Relaxed structures from a DFT study of Sn at the (11-23)[1-100] symmetric tilt grain boundary in hcp Ru

They can include metastable forms and reference structures, such as a clean host or a free molecule. Learned potentials proposed many of the starting structures, and made any amorphous part.

A periodic cell (155 Ru and 1 Sn atoms), relaxed in r2SCAN with the first 21 atoms held:
156
Lattice="7.0255 -5.8839 0 7.0255 5.8839 0 0 0 26.038" pbc="T T T"
Ru 4.684 -3.165 0
Ru 9.367 -3.165 0
Ru 7.025 2.719 0
Ru 1.209 0.243 0.578
Ru 5.892 0.243 0.578
Ru 10.576 0.243 0.578
Ru 6.915 -2.147 1.208
Ru 4.573 3.737 1.208
Ru 9.257 3.737 1.208
Ru 6.079 -4.632 1.687
Ru 3.737 1.252 1.687
Ru 8.42 1.252 1.687
Ru 7.972 -4.632 24.351
Ru 5.631 1.252 24.351
Ru 10.314 1.252 24.351
Ru 7.135 -2.147 24.83
Ru 4.794 3.737 24.83
Ru 9.478 3.737 24.83
Ru 3.475 0.243 25.46
Ru 8.159 0.243 25.46
Ru 12.842 0.243 25.46
Ru 4.515 -1.292 2.03
Ru 9.198 -1.291 2.026
Ru 6.857 4.595 2.03
Ru 8.4 -3.759 2.554
Ru 6.059 2.13 2.552
Ru 10.741 2.125 2.554
Ru 2.166 -0.333 3.075
Ru 6.848 -0.331 3.071
Ru 11.533 -0.332 3.074
Ru 6.057 -2.788 3.588
Ru 3.716 3.101 3.587
Ru 8.399 3.101 3.588
Ru 6.856 -5.276 4.069
Ru 4.516 0.603 4.074
Ru 9.201 0.607 4.07
Ru 3.72 -1.879 4.539
Ru 8.405 -1.875 4.534
Ru 6.063 4.001 4.538
Ru 2.158 1.541 5.021
Ru 6.84 1.538 5.028
Ru 11.525 1.543 5.025
Ru 1.384 -0.928 5.516
Ru 6.06 -0.929 5.513
Ru 10.753 -0.928 5.514
Ru 6.849 -3.405 6.005
Ru 4.511 2.476 6.009
Ru 9.19 2.472 6.013
Ru 3.714 -0.004 6.488
Ru 8.405 0.003 6.49
Ru 13.087 0.008 6.51
Ru 4.507 -2.484 6.995
Ru 9.19 -2.477 6.985
Ru 6.848 3.401 6.985
Ru 1.376 0.924 7.476
Ru 6.067 0.915 7.485
Ru 10.742 0.914 7.485
Ru 6.844 -1.528 7.928
Ru 11.519 -1.552 7.973
Ru 2.159 -1.547 7.965
Ru 6.056 -4.053 8.443
Ru 3.7 1.884 8.458
Ru 8.421 1.872 8.467
Ru 4.485 -0.578 8.907
Ru 9.188 -0.625 8.934
Ru 6.856 5.262 8.938
Ru 8.422 -3.123 9.407
Ru 6.05 2.792 9.397
Ru 10.71 2.757 9.423
Ru 2.156 0.324 9.919
Ru 11.522 0.303 9.918
Ru 6.865 0.388 9.916
Ru 8.397 3.744 10.441
Ru 10.739 -2.155 10.455
Sn 6.052 -2.116 10.543
Ru 4.519 1.299 10.946
Ru 9.2 1.275 10.986
Ru 6.838 -4.676 11.079
Ru 6.068 4.61 11.332
Ru 8.465 -1.276 11.357
Ru 3.629 -1.201 11.374
Ru 9.265 -3.767 11.82
Ru 6.908 2.161 11.806
Ru 11.563 2.009 11.876
Ru 1.273 -0.332 12.386
Ru 10.552 -0.293 12.448
Ru 5.849 -0.136 12.557
Ru 4.682 3.146 13.014
Ru 9.347 3.103 13.021
Ru 7.098 -2.687 13.149
Ru 8.162 -0.234 13.606
Ru 12.839 -0.243 13.588
Ru 3.458 -0.287 13.677
Ru 9.479 -3.746 14.241
Ru 7.14 2.134 14.236
Ru 4.825 -3.709 14.267
Ru 10.335 -1.259 14.72
Ru 7.98 4.628 14.711
Ru 5.629 -1.249 14.76
Ru 7.193 -4.595 15.074
Ru 4.859 1.273 15.06
Ru 9.545 1.28 15.073
Ru 3.304 -2.135 15.601
Ru 8.005 -2.135 15.608
Ru 5.66 3.752 15.587
Ru 2.514 0.326 16.124
Ru 7.211 0.333 16.125
Ru 11.89 0.335 16.11
Ru 10.334 -3.103 16.628
Ru 7.993 2.79 16.623
Ru 5.659 -3.1 16.651
Ru 4.852 -0.61 17.123
Ru 9.542 -0.61 17.112
Ru 7.195 5.27 17.111
Ru 7.99 -4.012 17.58
Ru 5.645 1.871 17.571
Ru 10.33 1.871 17.583
Ru 2.523 -1.547 18.069
Ru 7.211 -1.544 18.074
Ru 11.891 -1.549 18.061
Ru 3.299 0.924 18.564
Ru 7.986 0.924 18.561
Ru 12.666 0.92 18.562
Ru 7.2 3.403 19.049
Ru 4.857 -2.481 19.056
Ru 9.543 -2.481 19.051
Ru 0.964 -0.003 19.541
Ru 5.649 0.002 19.544
Ru 10.333 -0.002 19.539
Ru 7.2 -3.407 20.031
Ru 4.857 2.477 20.028
Ru 9.541 2.477 20.032
Ru 3.299 -0.926 20.521
Ru 7.984 -0.928 20.521
Ru 12.666 -0.93 20.517
Ru 2.523 1.542 21.015
Ru 7.208 1.542 21.013
Ru 11.892 1.54 21.015
Ru 5.645 -1.873 21.508
Ru 10.329 -1.875 21.506
Ru 7.987 4.008 21.505
Ru 7.192 -5.276 21.967
Ru 4.851 0.608 21.967
Ru 9.536 0.607 21.966
Ru 7.992 -2.785 22.45
Ru 5.65 3.097 22.449
Ru 10.335 3.099 22.45
Ru 2.52 -0.332 22.964
Ru 7.204 -0.331 22.965
Ru 11.887 -0.332 22.963
Ru 5.652 -3.757 23.485
Ru 3.31 2.126 23.485
Ru 7.994 2.127 23.484
Ru 4.852 -1.293 24.013
Ru 9.535 -1.293 24.012
Ru 7.194 4.591 24.011

A periodic cell (155 Ru and 1 Sn atoms), relaxed in r2SCAN with the first 21 atoms held:
156
Lattice="7.0255 -5.8839 0 7.0255 5.8839 0 0 0 26.038" pbc="T T T"
Ru 4.684 -3.165 0
Ru 9.367 -3.165 0
Ru 7.025 2.719 0
Ru 1.209 0.243 0.578
Ru 5.892 0.243 0.578
Ru 10.576 0.243 0.578
Ru 6.915 -2.147 1.208
Ru 4.573 3.737 1.208
Ru 9.257 3.737 1.208
Ru 6.079 -4.632 1.687
Ru 3.737 1.252 1.687
Ru 8.42 1.252 1.687
Ru 7.972 -4.632 24.351
Ru 5.631 1.252 24.351
Ru 10.314 1.252 24.351
Ru 7.135 -2.147 24.83
Ru 4.794 3.737 24.83
Ru 9.478 3.737 24.83
Ru 3.475 0.243 25.46
Ru 8.159 0.243 25.46
Ru 12.842 0.243 25.46
Ru 4.517 -1.294 2.031
Ru 9.2 -1.293 2.022
Ru 6.855 4.596 2.029
Ru 8.399 -3.759 2.554
Ru 6.057 2.131 2.556
Ru 10.741 2.13 2.557
Ru 2.162 -0.333 3.073
Ru 6.846 -0.334 3.077
Ru 11.535 -0.329 3.073
Ru 6.058 -2.788 3.595
Ru 3.718 3.099 3.592
Ru 8.4 3.086 3.598
Ru 6.858 -5.279 4.075
Ru 4.511 0.607 4.073
Ru 9.198 0.608 4.078
Ru 3.72 -1.877 4.531
Ru 8.398 -1.873 4.517
Ru 6.067 4.007 4.532
Ru 2.157 1.545 5.022
Ru 6.845 1.538 5.032
Ru 11.527 1.536 5.031
Ru 1.388 -0.927 5.532
Ru 6.06 -0.929 5.507
Ru 10.762 -0.924 5.513
Ru 6.849 -3.406 6.015
Ru 4.511 2.482 6.01
Ru 9.189 2.473 6.013
Ru 3.711 0 6.513
Ru 8.401 -0.012 6.513
Ru 13.084 -0.007 6.513
Ru 9.212 -2.454 6.93
Ru 4.503 -2.479 6.991
Ru 6.847 3.398 7.004
Ru 1.372 0.872 7.443
Ru 6.045 0.938 7.481
Ru 10.762 0.935 7.484
Ru 6.808 -1.501 7.934
Ru 2.151 -1.556 7.999
Ru 11.518 -1.553 7.988
Ru 6.012 -4.05 8.458
Ru 3.773 1.843 8.471
Ru 8.396 1.875 8.476
Ru 4.518 -0.623 8.948
Ru 9.202 -0.553 8.924
Ru 6.856 5.261 8.951
Ru 3.711 -3.106 9.427
Sn 8.372 -3.128 9.409
Ru 6.052 2.775 9.433
Ru 6.844 0.318 9.937
Ru 11.519 0.307 9.936
Ru 2.179 0.245 9.993
Ru 6.004 -2.128 10.501
Ru 10.77 -2.15 10.493
Ru 8.393 3.722 10.478
Ru 4.515 1.267 11.004
Ru 9.192 1.266 10.993
Ru 6.79 -4.679 11.074
Ru 6.035 4.606 11.344
Ru 3.739 -1.275 11.356
Ru 8.372 -1.26 11.388
Ru 4.54 -3.759 11.826
Ru 6.911 2.126 11.823
Ru 9.247 -3.757 11.892
Ru 1.21 -0.286 12.442
Ru 5.907 -0.274 12.435
Ru 10.588 -0.283 12.427
Ru 9.364 3.135 13.039
Ru 7.003 -2.735 13.051
Ru 4.709 3.137 13.059
Ru 3.472 -0.255 13.622
Ru 8.171 -0.244 13.625
Ru 12.848 -0.245 13.614
Ru 4.795 -3.736 14.239
Ru 7.137 2.145 14.243
Ru 9.503 -3.737 14.254
Ru 5.634 -1.253 14.72
Ru 10.33 -1.249 14.719
Ru 7.985 4.631 14.721
Ru 7.2 -4.594 15.068
Ru 4.854 1.285 15.076
Ru 9.536 1.294 15.081
Ru 3.317 -2.129 15.593
Ru 8.004 -2.131 15.588
Ru 5.656 3.753 15.597
Ru 2.521 0.328 16.119
Ru 7.206 0.328 16.114
Ru 11.895 0.333 16.112
Ru 5.655 -3.094 16.627
Ru 10.338 -3.095 16.637
Ru 7.993 2.785 16.63
Ru 4.853 -0.608 17.113
Ru 9.54 -0.609 17.109
Ru 7.196 5.276 17.111
Ru 7.988 -4.01 17.573
Ru 5.649 1.875 17.576
Ru 10.333 1.873 17.575
Ru 2.525 -1.543 18.065
Ru 7.21 -1.542 18.064
Ru 11.894 -1.54 18.068
Ru 3.299 0.926 18.562
Ru 7.985 0.927 18.558
Ru 12.668 0.926 18.559
Ru 4.859 -2.479 19.049
Ru 9.542 -2.479 19.05
Ru 7.201 3.404 19.05
Ru 0.966 0.001 19.539
Ru 5.65 0.002 19.54
Ru 10.333 0.001 19.539
Ru 7.199 -3.405 20.028
Ru 4.857 2.479 20.028
Ru 9.542 2.479 20.027
Ru 3.3 -0.927 20.517
Ru 7.982 -0.927 20.517
Ru 12.667 -0.926 20.517
Ru 2.524 1.544 21.013
Ru 7.209 1.543 21.012
Ru 11.892 1.543 21.012
Ru 5.645 -1.873 21.505
Ru 10.329 -1.872 21.506
Ru 7.987 4.011 21.505
Ru 7.194 -5.275 21.965
Ru 4.851 0.609 21.965
Ru 9.535 0.609 21.965
Ru 7.992 -2.784 22.448
Ru 5.651 3.1 22.448
Ru 10.335 3.099 22.448
Ru 2.52 -0.331 22.962
Ru 7.204 -0.331 22.962
Ru 11.888 -0.331 22.962
Ru 5.652 -3.756 23.483
Ru 3.31 2.127 23.484
Ru 7.994 2.127 23.483
Ru 4.853 -1.292 24.012
Ru 9.536 -1.292 24.012
Ru 7.194 4.592 24.012

A slab (155 Ru and 1 Sn atoms, net moment 0.6 μB), relaxed in r2SCAN with the first 21 atoms held:
156
Lattice="7.0255 -5.8839 0 7.0255 5.8839 0 0 0 37.92" pbc="T T F"
Ru 7.97 -4.627 17.519
Ru 5.629 1.257 17.519
Ru 10.313 1.257 17.519
Ru 7.13 -2.144 17.993
Ru 4.789 3.74 17.993
Ru 9.473 3.74 17.993
Ru 3.472 0.247 18.628
Ru 8.156 0.247 18.628
Ru 12.84 0.247 18.628
Ru 4.683 -3.158 19.201
Ru 9.366 -3.158 19.201
Ru 7.024 2.726 19.201
Ru 1.205 0.25 19.782
Ru 5.889 0.25 19.782
Ru 10.573 0.25 19.782
Ru 6.915 -2.14 20.409
Ru 4.573 3.744 20.409
Ru 9.257 3.744 20.409
Ru 6.074 -4.626 20.891
Ru 3.732 1.258 20.891
Ru 8.415 1.258 20.891
Sn 7.157 -2.828 6.175
Ru 4.873 3.112 6.485
Ru 9.506 3.123 6.486
Ru 3.267 -0.315 6.929
Ru 7.999 -0.256 6.92
Ru 12.642 -0.337 6.957
Ru 4.832 -3.734 7.356
Ru 9.59 -3.693 7.371
Ru 7.199 2.194 7.362
Ru 5.588 -1.173 7.821
Ru 10.306 -1.205 7.809
Ru 7.94 4.656 7.774
Ru 7.224 -4.639 8.258
Ru 4.852 1.281 8.269
Ru 9.573 1.262 8.264
Ru 3.311 -2.161 8.783
Ru 7.983 -2.123 8.8
Ru 5.642 3.721 8.794
Ru 2.501 0.325 9.241
Ru 7.187 0.321 9.247
Ru 11.872 0.337 9.262
Ru 5.64 -3.07 9.724
Ru 10.315 -3.07 9.744
Ru 7.977 2.81 9.75
Ru 7.209 5.284 10.239
Ru 4.863 -0.602 10.251
Ru 9.544 -0.603 10.257
Ru 7.97 -4.01 10.725
Ru 5.635 1.868 10.749
Ru 10.312 1.867 10.743
Ru 2.513 -1.544 11.227
Ru 7.192 -1.542 11.23
Ru 11.878 -1.545 11.238
Ru 3.294 0.928 11.701
Ru 7.979 0.934 11.701
Ru 12.668 0.923 11.704
Ru 4.859 -2.478 12.191
Ru 9.535 -2.477 12.199
Ru 7.197 3.405 12.195
Ru 0.956 0.013 12.697
Ru 5.64 0.005 12.694
Ru 10.325 0.012 12.704
Ru 7.194 -3.398 13.183
Ru 4.851 2.485 13.192
Ru 9.534 2.484 13.187
Ru 3.295 -0.927 13.67
Ru 7.978 -0.922 13.675
Ru 12.661 -0.921 13.672
Ru 2.521 1.544 14.161
Ru 7.201 1.547 14.168
Ru 11.887 1.547 14.164
Ru 5.639 -1.874 14.657
Ru 10.321 -1.872 14.661
Ru 7.981 4.014 14.659
Ru 7.19 -5.275 15.124
Ru 4.847 0.61 15.125
Ru 9.53 0.612 15.129
Ru 7.987 -2.779 15.605
Ru 5.645 3.104 15.608
Ru 10.329 3.106 15.605
Ru 2.513 -0.326 16.123
Ru 7.197 -0.326 16.123
Ru 11.88 -0.327 16.122
Ru 5.648 -3.752 16.642
Ru 3.306 2.131 16.641
Ru 7.99 2.132 16.643
Ru 4.848 -1.286 17.171
Ru 9.532 -1.286 17.17
Ru 7.19 4.598 17.17
Ru 4.514 -1.284 21.235
Ru 9.197 -1.284 21.236
Ru 6.855 4.6 21.235
Ru 8.397 -3.751 21.764
Ru 6.054 2.133 21.764
Ru 10.738 2.133 21.764
Ru 2.165 -0.325 22.285
Ru 6.849 -0.325 22.285
Ru 11.533 -0.324 22.285
Ru 6.061 -2.779 22.797
Ru 3.719 3.105 22.797
Ru 8.402 3.105 22.797
Ru 6.857 -5.274 23.284
Ru 4.515 0.61 23.284
Ru 9.199 0.61 23.284
Ru 3.724 -1.869 23.748
Ru 8.408 -1.869 23.748
Ru 6.066 4.015 23.748
Ru 2.16 1.55 24.238
Ru 6.844 1.55 24.238
Ru 11.527 1.55 24.238
Ru 1.384 -0.917 24.731
Ru 6.068 -0.917 24.731
Ru 10.752 -0.917 24.731
Ru 6.853 -3.392 25.218
Ru 4.511 2.492 25.218
Ru 9.194 2.492 25.218
Ru 3.724 0.007 25.717
Ru 8.407 0.007 25.717
Ru 13.091 0.007 25.717
Ru 4.51 -2.477 26.212
Ru 9.194 -2.477 26.213
Ru 6.852 3.407 26.213
Ru 1.381 0.932 26.687
Ru 6.065 0.932 26.687
Ru 10.749 0.932 26.687
Ru 2.16 -1.534 27.176
Ru 6.843 -1.534 27.176
Ru 11.527 -1.534 27.176
Ru 6.079 -4.006 27.674
Ru 3.737 1.878 27.674
Ru 8.421 1.878 27.674
Ru 4.506 -0.597 28.173
Ru 9.189 -0.597 28.173
Ru 6.848 5.287 28.173
Ru 3.713 -3.075 28.661
Ru 8.397 -3.075 28.661
Ru 6.055 2.809 28.661
Ru 2.178 0.325 29.123
Ru 6.861 0.325 29.123
Ru 11.545 0.325 29.123
Ru 6.091 -2.137 29.664
Ru 10.775 -2.137 29.664
Ru 8.433 3.747 29.664
Ru 6.817 -4.616 30.136
Ru 4.475 1.268 30.136
Ru 9.158 1.268 30.136
Ru 3.74 -1.195 30.556
Ru 8.424 -1.195 30.556
Ru 6.082 4.689 30.556
Ru 4.489 -3.706 30.973
Ru 9.173 -3.706 30.973
Ru 6.831 2.178 30.973
Ru 1.385 -0.274 31.426
Ru 6.068 -0.274 31.426
Ru 10.752 -0.274 31.426

A slab (156 Ru and 1 Sn atoms, net moment 2.5 μB), relaxed in r2SCAN with the first 21 atoms held:
157
Lattice="7.0255 -5.8839 0 7.0255 5.8839 0 0 0 37.92" pbc="T T F"
Ru 7.97 -4.627 17.519
Ru 5.629 1.257 17.519
Ru 10.313 1.257 17.519
Ru 7.13 -2.144 17.993
Ru 4.789 3.74 17.993
Ru 9.473 3.74 17.993
Ru 3.472 0.247 18.628
Ru 8.156 0.247 18.628
Ru 12.84 0.247 18.628
Ru 4.683 -3.158 19.201
Ru 9.366 -3.158 19.201
Ru 7.024 2.726 19.201
Ru 1.205 0.25 19.782
Ru 5.889 0.25 19.782
Ru 10.573 0.25 19.782
Ru 6.915 -2.14 20.409
Ru 4.573 3.744 20.409
Ru 9.257 3.744 20.409
Ru 6.074 -4.626 20.891
Ru 3.732 1.258 20.891
Ru 8.415 1.258 20.891
Sn 5.668 0.602 5.682
Ru 7.181 -2.827 6.479
Ru 9.547 3.129 6.481
Ru 4.846 3.16 6.463
Ru 3.281 -0.318 6.908
Ru 7.974 -0.322 6.919
Ru 12.641 -0.305 6.933
Ru 7.237 2.234 7.334
Ru 4.863 -3.702 7.365
Ru 9.552 -3.659 7.363
Ru 5.607 -1.235 7.765
Ru 10.289 -1.208 7.782
Ru 7.947 4.683 7.784
Ru 9.547 1.256 8.244
Ru 7.224 -4.619 8.265
Ru 4.849 1.283 8.321
Ru 3.303 -2.155 8.78
Ru 7.981 -2.158 8.768
Ru 5.65 3.721 8.783
Ru 2.507 0.338 9.246
Ru 7.189 0.327 9.243
Ru 11.866 0.322 9.254
Ru 5.632 -3.082 9.751
Ru 10.309 -3.065 9.754
Ru 7.982 2.813 9.753
Ru 4.869 -0.603 10.234
Ru 9.546 -0.598 10.241
Ru 7.201 5.271 10.245
Ru 7.973 -4.016 10.746
Ru 10.313 1.872 10.745
Ru 5.639 1.868 10.755
Ru 2.514 -1.543 11.222
Ru 7.193 -1.546 11.221
Ru 11.878 -1.543 11.23
Ru 3.3 0.927 11.699
Ru 7.977 0.928 11.696
Ru 12.665 0.926 11.702
Ru 4.853 -2.481 12.199
Ru 9.538 -2.473 12.203
Ru 7.197 3.414 12.204
Ru 0.959 0.014 12.698
Ru 5.639 0.01 12.697
Ru 10.321 0.011 12.695
Ru 7.192 -3.401 13.186
Ru 4.85 2.484 13.19
Ru 9.533 2.483 13.187
Ru 3.294 -0.926 13.67
Ru 7.976 -0.926 13.67
Ru 12.662 -0.926 13.674
Ru 2.521 1.546 14.161
Ru 7.203 1.545 14.162
Ru 11.887 1.545 14.162
Ru 5.638 -1.874 14.658
Ru 10.322 -1.872 14.66
Ru 7.981 4.009 14.658
Ru 7.189 -5.272 15.128
Ru 4.847 0.611 15.126
Ru 9.53 0.611 15.126
Ru 7.988 -2.779 15.607
Ru 5.646 3.104 15.608
Ru 10.33 3.104 15.607
Ru 2.513 -0.326 16.123
Ru 7.196 -0.327 16.121
Ru 11.88 -0.326 16.123
Ru 5.647 -3.753 16.641
Ru 3.305 2.131 16.642
Ru 7.989 2.131 16.642
Ru 4.848 -1.286 17.17
Ru 9.532 -1.286 17.171
Ru 7.19 4.598 17.169
Ru 4.514 -1.284 21.236
Ru 9.198 -1.284 21.236
Ru 6.855 4.6 21.236
Ru 8.396 -3.751 21.764
Ru 6.055 2.133 21.764
Ru 10.738 2.133 21.764
Ru 2.165 -0.325 22.285
Ru 6.849 -0.325 22.285
Ru 11.533 -0.325 22.285
Ru 6.061 -2.779 22.797
Ru 3.719 3.105 22.797
Ru 8.402 3.105 22.797
Ru 6.857 -5.274 23.284
Ru 4.515 0.61 23.284
Ru 9.199 0.61 23.284
Ru 3.724 -1.869 23.748
Ru 8.408 -1.869 23.748
Ru 6.066 4.015 23.748
Ru 2.16 1.55 24.238
Ru 6.844 1.55 24.238
Ru 11.527 1.55 24.238
Ru 1.385 -0.917 24.731
Ru 6.068 -0.917 24.731
Ru 10.752 -0.917 24.731
Ru 6.853 -3.392 25.218
Ru 4.511 2.492 25.218
Ru 9.195 2.492 25.218
Ru 3.724 0.007 25.717
Ru 8.407 0.007 25.717
Ru 13.091 0.007 25.717
Ru 4.51 -2.477 26.213
Ru 9.194 -2.477 26.213
Ru 6.852 3.407 26.213
Ru 1.381 0.932 26.687
Ru 6.065 0.932 26.687
Ru 10.749 0.932 26.687
Ru 2.16 -1.534 27.176
Ru 6.843 -1.534 27.176
Ru 11.527 -1.534 27.176
Ru 6.079 -4.006 27.674
Ru 3.737 1.878 27.674
Ru 8.421 1.878 27.674
Ru 4.506 -0.597 28.173
Ru 9.19 -0.597 28.173
Ru 6.848 5.287 28.173
Ru 3.713 -3.075 28.661
Ru 8.397 -3.075 28.661
Ru 6.055 2.809 28.661
Ru 2.178 0.325 29.123
Ru 6.861 0.325 29.123
Ru 11.545 0.325 29.123
Ru 6.091 -2.137 29.664
Ru 10.775 -2.137 29.664
Ru 8.433 3.747 29.664
Ru 6.817 -4.616 30.136
Ru 4.475 1.268 30.136
Ru 9.159 1.268 30.136
Ru 3.74 -1.195 30.556
Ru 8.424 -1.195 30.556
Ru 6.082 4.689 30.556
Ru 4.489 -3.706 30.973
Ru 9.173 -3.706 30.973
Ru 6.831 2.178 30.973
Ru 1.385 -0.274 31.426
Ru 6.069 -0.274 31.426
Ru 10.752 -0.274 31.426

A slab (155 Ru and 1 Sn atoms, net moment 1.6 μB), relaxed in r2SCAN with the first 21 atoms held:
156
Lattice="7.0255 -5.8839 0 7.0255 5.8839 0 0 0 37.92" pbc="T T F"
Ru 7.97 -4.627 17.519
Ru 5.629 1.257 17.519
Ru 10.313 1.257 17.519
Ru 7.13 -2.144 17.993
Ru 4.789 3.74 17.993
Ru 9.473 3.74 17.993
Ru 3.472 0.247 18.628
Ru 8.156 0.247 18.628
Ru 12.84 0.247 18.628
Ru 4.683 -3.158 19.201
Ru 9.366 -3.158 19.201
Ru 7.024 2.726 19.201
Ru 1.205 0.25 19.782
Ru 5.889 0.25 19.782
Ru 10.573 0.25 19.782
Ru 6.915 -2.14 20.409
Ru 4.573 3.744 20.409
Ru 9.257 3.744 20.409
Ru 6.074 -4.626 20.891
Ru 3.732 1.258 20.891
Ru 8.415 1.258 20.891
Ru 4.868 3.129 6.484
Ru 9.542 3.144 6.494
Ru 3.28 -0.318 6.939
Ru 7.997 -0.282 6.961
Ru 12.631 -0.281 6.983
Ru 4.822 -3.73 7.375
Ru 9.594 -3.691 7.412
Ru 7.209 2.197 7.375
Ru 10.302 -1.217 7.801
Ru 7.945 4.675 7.774
Ru 5.622 -1.199 7.851
Ru 7.231 -4.619 8.254
Ru 4.857 1.276 8.253
Ru 9.571 1.265 8.258
Ru 7.951 -2.141 8.737
Ru 3.309 -2.148 8.799
Ru 5.652 3.726 8.788
Ru 2.502 0.321 9.254
Ru 7.191 0.327 9.259
Ru 11.86 0.329 9.288
Ru 5.642 -3.078 9.724
Ru 10.323 -3.083 9.75
Ru 7.978 2.817 9.75
Ru 4.867 -0.602 10.244
Ru 9.535 -0.61 10.249
Ru 7.21 5.299 10.227
Ru 7.975 -4.006 10.729
Ru 5.63 1.878 10.746
Ru 10.309 1.863 10.745
Ru 2.515 -1.544 11.232
Ru 7.196 -1.542 11.218
Ru 11.878 -1.542 11.236
Ru 3.297 0.928 11.71
Ru 7.979 0.931 11.703
Ru 12.667 0.926 11.712
Ru 4.855 -2.479 12.195
Ru 9.538 -2.476 12.199
Ru 7.196 3.406 12.196
Ru 0.955 0.018 12.695
Ru 5.641 0 12.689
Ru 10.324 0.01 12.699
Ru 7.193 -3.396 13.183
Ru 4.853 2.484 13.19
Ru 9.532 2.485 13.189
Ru 3.294 -0.927 13.672
Ru 7.978 -0.924 13.672
Ru 12.661 -0.92 13.674
Ru 2.521 1.545 14.163
Ru 7.203 1.548 14.165
Ru 11.886 1.546 14.165
Ru 5.639 -1.874 14.656
Ru 10.322 -1.873 14.661
Ru 7.981 4.015 14.66
Ru 7.189 -5.275 15.125
Ru 4.848 0.611 15.126
Ru 9.53 0.611 15.128
Ru 7.988 -2.779 15.606
Ru 5.646 3.102 15.608
Ru 10.329 3.106 15.607
Ru 2.514 -0.325 16.123
Ru 7.197 -0.326 16.121
Ru 11.881 -0.327 16.123
Ru 5.647 -3.752 16.643
Ru 3.306 2.131 16.64
Ru 7.99 2.132 16.643
Ru 4.848 -1.286 17.171
Ru 9.532 -1.286 17.171
Ru 7.19 4.598 17.171
Ru 4.513 -1.284 21.235
Ru 9.197 -1.284 21.235
Ru 6.856 4.599 21.236
Ru 8.397 -3.751 21.765
Ru 6.054 2.133 21.764
Ru 10.738 2.133 21.764
Ru 2.165 -0.324 22.285
Ru 6.849 -0.325 22.283
Ru 11.533 -0.325 22.285
Ru 6.061 -2.779 22.799
Ru 3.718 3.105 22.798
Ru 8.402 3.106 22.797
Ru 6.856 -5.274 23.284
Ru 4.515 0.612 23.282
Ru 9.199 0.608 23.284
Ru 3.725 -1.868 23.748
Ru 8.408 -1.869 23.747
Ru 6.065 4.014 23.748
Ru 2.159 1.55 24.24
Ru 11.527 1.55 24.239
Ru 6.845 1.55 24.236
Ru 1.384 -0.918 24.733
Ru 6.068 -0.917 24.729
Ru 10.75 -0.918 24.731
Ru 6.852 -3.394 25.219
Ru 4.508 2.49 25.221
Ru 9.197 2.493 25.217
Ru 3.722 0.009 25.713
Ru 8.407 0.013 25.711
Ru 13.089 0.002 25.718
Ru 4.511 -2.478 26.215
Ru 9.189 -2.476 26.218
Ru 6.85 3.404 26.212
Ru 1.38 0.93 26.695
Ru 6.064 0.933 26.687
Ru 10.751 0.934 26.695
Ru 2.159 -1.537 27.176
Ru 6.851 -1.536 27.166
Ru 11.526 -1.532 27.176
Ru 6.081 -4.006 27.682
Ru 3.732 1.883 27.675
Ru 8.413 1.868 27.671
Ru 4.496 -0.586 28.161
Ru 9.195 -0.593 28.162
Ru 6.845 5.281 28.164
Ru 3.72 -3.064 28.669
Ru 8.402 -3.075 28.671
Ru 6.054 2.804 28.662
Ru 2.168 0.324 29.145
Ru 6.862 0.318 29.131
Ru 11.541 0.327 29.134
Ru 6.061 -2.122 29.598
Ru 10.761 -2.149 29.676
Ru 8.438 3.743 29.655
Ru 4.477 1.273 30.135
Ru 9.159 1.28 30.132
Ru 6.82 -4.635 30.151
Ru 3.737 -1.177 30.553
Ru 8.448 -1.169 30.581
Ru 6.075 4.664 30.55
Ru 4.493 -3.72 31.007
Ru 9.185 -3.726 30.996
Ru 6.827 2.175 30.983
Ru 1.369 -0.344 31.438
Ru 10.759 -0.271 31.436
Ru 6.059 -0.241 31.453
Sn 6.88 -2.8 32.236
